Calculated properties

| Crystal | Functional | Interface distance d_int [Å] |
|---|---|---|
| Nb(110)/LaAlO3(11−20) | r²SCAN+rVV10 | 1.62 |
| W(110)/polar orthorhombic hafnia-structured HfO2(100) | r²SCAN+rVV10 | 1.52 |
| Ni(111)/brookite-structured TiO2(110) | r²SCAN+rVV10 | 1.74 |
| Cu(111)/Mg2SiO4(100) | r²SCAN+rVV10 | 2.19 |
| CuZn(110)/polar orthorhombic hafnia-structured HfO2(110) | r²SCAN+rVV10 | 2.15 |
| Mo(110) on Sr2TiO4(001) (K2NiF4 structure) | r²SCAN+rVV10 | 2.44 |
| Au(001)/Zr-ended CaZrO3(010) | r²SCAN+rVV10 | 2.19 |
| Sc(0001) on LiF(001) (rock salt structure) | r²SCAN+rVV10 | 2.52 |
| Pb(001) on BaF2(111) (fluorite structure) | r²SCAN+rVV10 | 2.98 |
| Ir(001) on Li3PO4(110) (lithiophosphate structure) | r²SCAN+rVV10 | 2.23 |
| Pd(111) on SnO2(101) (rutile structure) | r²SCAN+rVV10 | 1.85 |
| TiAl(101)/polar orthorhombic hafnia-structured HfO2(100) | r²SCAN+rVV10 | 1.43 |
| Rh(001)/ZnWO4(010) | r²SCAN+rVV10 | 2.00 |
| Pt(111)/bixbyite-structured In2O3(110) | r²SCAN+rVV10 | 2.00 |
| In(101)/anatase-structured TiO2(101) | r²SCAN+rVV10 | 2.49 |
| Ag(111)/Ca-ended CaTiO3(010) | r²SCAN+rVV10 | 2.56 |
| Ni(111) on YOF(0001) (rhombohedral oxyfluoride structure) | r²SCAN+rVV10 | 2.24 |
| Ag(001) on SnO2(100) (rutile structure) | r²SCAN+rVV10 | 1.97 |
| Ni(001) on KBr(110) (rock salt structure) | r²SCAN+rVV10 | 2.29 |
| Pt(111)/LaOBr(001) | r²SCAN+rVV10 | 2.75 |
| Ir(001) on Hf-ended SrHfO3(101) (orthorhombic perovskite structure) | r²SCAN+rVV10 | 2.09 |
| Co(0001)/C-ended W2C(110) | r²SCAN+rVV10 | 1.50 |
| W(110)/Si2N2O(010) | r²SCAN+rVV10 | 1.81 |
| Co(0001)/Li2O(110) | r²SCAN+rVV10 | 2.21 |